[hybrid DFT (HSE06)] In2HfO5 in Cmcm, (001) surface, 16.1 Å film: valence band maximum below the vacuum level = 6.83 eV
[MACE-MPA-0 (machine-learned potential)] (110) Pt₅Pd surface in P4/mmm, 7.8 Å slab: surface formation energy = 1.96 J m-2
[r²SCAN+SOC] HfZr₃N₂ in Cmmm, neutral interstitial hydrogen (Hᵢ), 24-site supercell, all Δμ = 0 relative to the elemental phases: defect formation enthalpy ΔHf = -0.60 eV
[revTPSS] W2SO5 in P4mm (remark: doubtful: it includes the strain energy of another functional's geometry): energy relative to the composition-weighted average of WO₃ and WS₃ in their P4/nmm forms = 25.90 meV atom⁻¹
[DFT (r2SCAN)] LiCu2TaS4 in P-42m: incompressibility = 25 GPa
[PET-OMat-S (machine-learned potential)] Mg₂AgInS₄ in I4̄2m: incompressibility = 53 GPa
[SCAN] TaW₃GeSi₇ in P4mm, niobium incorporated on the tungsten sublattice (NbW) (next to 10 Si), 16.7% Nb substitution: average DOS within approximately ±0.4 eV of the Fermi level = 0.224 states/eV per atom
[hybrid DFT (HSE06)] Sr₂Ir₄InSb₃ in C222, gallium incorporated on the antimony sublattice (GaSb) (4-fold site), 1/9 substitution: ΔE_sub = 0.31 eV
[DFT (PBEsol)] Ca₂Sc₂Sb₂P in I4/mmm, neutral phosphorus-on-antimony antisite defect (PSb), calculated in a cell of 35 atoms: average DOS within approximately ±0.4 eV of the Fermi level = 0.642 states/eV per atom
[hybrid DFT (HSE06)] U₂Fe₂Sn in P4/mbm: average DOS within approximately ±0.2 eV of the Fermi level = 0.327 states/eV per atom
[DFT (r2SCAN)] SrVZnF6 in P312, (11-20) surface, 8.1 Å film: valence band maximum below the vacuum level = 3.79 eV
[MACE-MPA-0 (machine-learned potential)] CaLa₂Pt₂ in P4/mbm: incompressibility = 63 GPa
[DFT-LDA] Ca₆Mg₂O in Fm3̄m, chlorine incorporated on the oxygen sublattice (ClO), 1/4 substitution: average DOS within approximately ±0.4 eV of the Fermi level = 0.842 states/eV per atom
[DFT (r2SCAN)] Rb₂CuAuI₂Br₄ in Fmmm: formation energy from the elements = -1.08 eV/atom
[AM05] Sc₂Rh₅B₂Si in P4/mbm, bismuth incorporated on the silicon sublattice (BiSi), 1/4 substitution (remark: doubtful: it includes the strain energy of another functional's geometry): ΔE_sub = 2.81 eV
[hybrid DFT (HSE06)] (112̄0) BaLaNi₂As₂ surface in P3̄m1, 6.2 Å slab (remark: doubtful: it includes the strain energy of another functional's geometry): surface formation energy = 1.08 J m-2
[PET-OMAD-S (machine-learned potential)] Y2Pd2Au in P4/mbm, (100) surface, 14.8 Å film: surface formation energy = 1.15 J m-2
[HSE12s] La2AuZn4Al3 in P-4m2, Sn substituting for Al (5-fold site), 1 in 12: average DOS within approximately ±0.4 eV of the Fermi level = 0.388 states/eV per atom
[DFT (r2SCAN)] (110) ZrTiFe₂ surface in P4/mmm, 8.5 Å slab: computed energy gap = 0.00 eV
[SOGGA] (110) Ti₂Ni₂AlBi surface in I4̄2d, 4.1 Å slab: workfunction = 4.00 eV
[hybrid DFT (HSE06)] YRh2Ga2 in Cmme: average DOS within approximately ±0.4 eV of the Fermi level = 0.393 states/eV per atom
[DFT-LDA] (001) BeP₂ surface in P4₁2₁2, 17.0 Å slab (remark: doubtful: it includes the strain energy of another functional's geometry): surface formation energy = 0.96 J m-2
[PET-OMat-S (machine-learned potential)] Co₃Al₄ in R3̄m: V/N = 13.0 Å^3/atom
[HSE12] (110) V₂WFe surface in Fm3̄m, 8.3 Å slab (remark: doubtful: it includes the strain energy of another functional's geometry): surface formation energy = 3.57 J m-2
[DFT (PBEsol)] V3W6Cr2, (110) film, about 8 Å thick (on the ordered crystal's own axes), with Fe for the outermost Cr: workfunction = 4.70 eV
[rVV10] SnTiNb₂S₈ in C2, silver incorporated on the tin sublattice (AgSn), 1/4 substitution: average DOS within approximately ±0.4 eV of the Fermi level = 0.338 states/eV per atom
[r²SCAN+rVV10] Fr2Na3Br5 in C2/m: V/N = 35.1 Å^3/atom
[PET-OMat-S (machine-learned potential)] Hf₂CN in I4₁/amd: V/N = 12.1 Å^3/atom
[DFT (r2SCAN)] HfNiAl₅ in P4/mmm, neutral interstitial hydrogen (Hᵢ), 28-site supercell, all Δμ = 0 relative to the elemental phases: defect formation enthalpy ΔHf = 0.21 eV
[r²SCAN+D3(BJ)] V4CuAgGa2 in Pm: average DOS within approximately ±0.4 eV of the Fermi level = 0.641 states/eV per atom, energy relative to the composition-weighted average of V₂CuGa and V₂AgGa in their P21/m forms = 13.48 meV atom⁻¹
[r²SCAN+rVV10] BeLa₃AlS₇ in P6₃, phosphorus incorporated on the sulfur sublattice (PS) (site 1 of 3), 1/28 substitution: M_tot per cell = 1 μB, largest on-site spin moment = 0.307 μB
[hybrid DFT (HSE06)] Ag3VS3Se in R3m, neutral V interstitial, 32-atom cell: computed ε(lowest unoccupied) − ε(highest occupied) = 0.938 eV, M_tot per cell = 5 μB, largest on-site spin moment = 2.458 μB